Ta5Ru (space group C2/m), (110) surface, 9.2 Å film; MACE-MPA-0 (machine-learned potential); surface energy γ 2.80 J m⁻²
Co2PtNi (space group I4/mmm), (100) surface, 5.4 Å film; HSE12s (remark: doubtful: it includes the strain energy of another functional's geometry); surface energy γ 1.32 J m⁻²
MgAg4Al2 (space group R-3m), (0001) surface, 6.9 Å film; WC (remark: doubtful: it includes the strain energy of another functional's geometry); surface energy γ 0.83 J m⁻²
hafnium lead carbide MAX phase, (11-20)-oriented surface, 6.7 Å thick film; MACE-MPA-0 (machine-learned potential); surface energy γ 1.73 J m⁻²
Hf2TiN (space group Immm), (010) surface, 4.1 Å film; HSE06 (remark: doubtful: it includes the strain energy of another functional's geometry); surface energy γ 1.91 J m⁻²
SrMg2Rh2 (space group P4/mbm), (100) surface, 3.9 Å film; PBEsol; surface energy γ 1.22 J m⁻²
Sc3Te4 (space group C2/m), (110)-oriented surface, 11.6 Å thick film; PBEsol; surface energy γ 0.66 J m⁻²
Au5MgSr (space group I-4m2), (100)-oriented surface, 7.1 Å thick film; mBEEF (remark: doubtful: it includes the strain energy of another functional's geometry); surface energy γ 0.81 J m⁻²